DFT results

[DFT-r2SCAN] Ba2Cu2O3 (space group C2/m), (001) surface, ending in O over Ba (remark: The ionisation energy lies outside the usual range, so it may be wrong): surface energy per unit area = 0.57 J/m²
[DFT-r2SCAN] (001)-oriented Hf3Ge surface (space group P42/n), outermost layer Hf (out of HfGe), subsurface Ge (out of HfGe), Hf, 2 Hf, Hf, HfGe and HfGe: surface energy per unit area = 2.00 J/m²
[DFT-r2SCAN] (101)-oriented LaZnSbO surface (space group P4/nmm), outermost layer Sb, subsurface ZnO: surface energy per unit area = 0.71 J/m²
[r²SCAN+U] (112)-oriented Ba3CrO5 surface (space group I4/mcm), outermost layer half a plane of Ba, subsurface O: surface energy per unit area = 0.75 J/m²
[DFT-r2SCAN] (01-12)-oriented ordered In0.5Ga0.5O surface (space group R-3m), outermost layer O, subsurface InGa: surface energy per unit area = 1.05 J/m²
[r²SCAN+rVV10] Pb3SI3Br (space group P21/m), (100) surface, ending in I over I and Pb: surface energy per unit area = 0.25 J/m²
[DFT-r2SCAN] (103)-oriented ScZr2N2 surface (space group Immm), outermost layer ScZr2N2, subsurface ScZr2N2: surface energy per unit area = 1.46 J/m²
[DFT-r2SCAN] (103)-oriented CaY2Cu3 surface (space group P4/mmm), outermost layer Cu, subsurface CaY2Cu: surface energy per unit area = 1.02 J/m²
[DFT-r2SCAN] (10-11)-oriented GdNi3 surface (space group R-3m), outermost layer half a plane of Gd, subsurface Ni: surface energy per unit area = 1.78 J/m²
[DFT-r2SCAN] (010)-oriented SrAg2TiS4 surface (space group I222), outermost layer 2 S, subsurface SrAg2Ti: surface energy per unit area = 0.24 J/m²
[r²SCAN+rVV10] (101)-oriented Ba8Sb4H2O surface (space group I4/mmm), outermost layer half a plane of BaO, subsurface Ba: surface energy per unit area = 0.63 J/m²
[DFT-r2SCAN] HfTiO4 (space group I-4m2), (100) surface, ending in HfTiO4 over HfTiO4: surface energy per unit area = 0.90 J/m²